[r²SCAN] zirconium rhodium germanide (ZrRhGe) (Pnma), (101) facet: vacuum work function = 3.74 eV
[HSE] zinc beryllium selenide (ZnBeSe₂) (Pna2₁): calculated E_g^dir = 3.61 eV, theoretical density = 4.86 g cm⁻³, E_hull (compound itself excluded from the hull) = 16 meV/atom
[r2SCAN+rVV10] ordered Hg₀.₂₅Cd₀.₇₅Te₀.₅Se₀.₅ (Pmn2₁), (010) facet: surface energy γ = 0.30 J/m²
[r²SCAN] zirconium tantalum beryllium silicide (ZrTaBe₂Si₂) (P-3m1): shear modulus μ = 127 GPa, tensile modulus = 304 GPa
[r2SCAN+rVV10] sodium niobium telluride (NaNbTe₂) (R3m): calculated electronic band gap = 0.63 eV
[r²SCAN] praseodymium iron silicide (PrFeSi) (P4/nmm), spin-unpolarized (remark: 4f levels left out): calculated electronic band gap = 0.00 eV
[r2SCAN+rVV10] Tm5Te8 (R-3m): cell volume per atom = 33.4 Å³ per atom
[r²SCAN] NbMn₂Co₄Sn₄ intermetallic (P4/mmm): E_f = 0.09 eV atom⁻¹
[r2SCAN+rVV10] BaSn₂Bi intermetallic (R-3m), (10-11) facet: vacuum work function = 2.92 eV
[r²SCAN] VCoSn₄ intermetallic (P4/nbm): E_f = 0.05 eV atom⁻¹
[r²SCAN] Ba₂Y₂Sc₆Zn₂In₂O₃ (I4/mmm): theoretical density = 5.00 g cm⁻³, cohesive energy (E_coh) = 4.44 eV atom⁻¹, density of states at the Fermi level = 0.486 per eV per atom
[HSE] strontium ruthenium hydride (Sr₅Ru₃H₁₆) (R3m): calculated band gap including spin-orbit coupling = 2.52 eV
[r2SCAN+rVV10] RbLa3In2Te3 (P3m1): bulk modulus B = 40 GPa
[r²SCAN] Sc4Zr3Pt8 (Pm-3m): cell volume per atom = 18.6 Å³ per atom
[r2SCAN+rVV10] BaMgIr (P4/nmm): net magnetic moment μ = 0.00 μB/atom
[r²SCAN] tungsten silicide (WSi) (P2₁3): bulk modulus B = 249 GPa
[r2SCAN+rVV10] tantalum carbosulfide (P321): sliding barrier ΔE_slide = 0.15 meV/Å², interlayer sliding barrier (at the harder gap if there are two) = 0.22 meV/Å²
[r²SCAN] nickel carbide (Ni₄C) (Pmma): calculated electronic band gap = 0.00 eV
[r²SCAN] palladium(IV) oxide (Pnma): bulk modulus B = 140 GPa
[r²SCAN] NiAs-type PtSn, (11-20) facet: surface energy γ = 1.16 J/m²
[r²SCAN] cesium iridium aluminum germanide (CsIr₄Al₂Ge₂) (P4/mmm): theoretical density = 10.35 g cm⁻³, E_hull (compound itself excluded from the hull) = 116 meV/atom, cohesive energy (E_coh) = 5.43 eV atom⁻¹, density of states at the Fermi level = 0.40 per eV per atom
[r²SCAN] Tm₂V₆₁C₆₀H₃ (C2/m) (remark: 4f moments left out): net magnetic moment μ = 0.00 μB/atom
[r²SCAN] NaZr2N3 (Immm): E_f = -1.57 eV atom⁻¹
[r2SCAN+rVV10] LiVO2(OH)2 (C2), (100) surface: E_vac − E_VBM = 7.44 eV
[r²SCAN] Sr10Ca2Ga4Al10O32Te (I-4): bulk modulus B = 93 GPa
[HSEsol] ZrTaRu2 (P4/mmm): theoretical density = 12.35 g cm⁻³, E_hull (compound itself excluded from the hull) = 80 meV/atom
[r²SCAN] Zr₅Ge₃Te (C2/c): shear modulus μ = 64 GPa, tensile modulus = 163 GPa
[r²SCAN] PrMo6S8 (R-3): theoretical density = 5.77 g cm⁻³, E_hull (compound itself excluded from the hull) = -52 meV/atom, density of states at the Fermi level = 0.40 per eV per atom
[r²SCAN] Ni₉SiTe₂ (I4/mmm), (001) facet, spin-unpolarized: surface energy γ = 0.95 J/m²
[r²SCAN] Ta2SiC (P63/mmc), (10-12) surface: vacuum work function = 4.03 eV
[r²SCAN] MnPd₃Zn₂ intermetallic (P2/m): cell volume per atom = 14.2 Å³ per atom
[r²SCAN] calcium tungsten oxide (Ca₄WO₇) (P2₁), (001) facet: surface energy γ = 0.97 J/m²